compound  system  theory  remark  transition level above valence band of Si (+1/0) [eV]  transition level below conduction band of Si (+1/0) [eV]  transition level above valence band of amorphous SiO2 (+1/0) [eV]  transition level below conduction band of amorphous SiO2 (+1/0) [eV]
interstitial hydrogen near the interface between SiO2 and Si(110)  site in a-SiO2 at 1.3 Å from interface no. 1, coordinated by 2 Si in the +1 state and by 1 Si in the -1 state  DFT-HSE06  one site in one model; a metastable level; its rebonding leaves an atom further out short of a bond; its depth differs with its charge; this method missed its lab check  1.02  0.11  4.55  2.92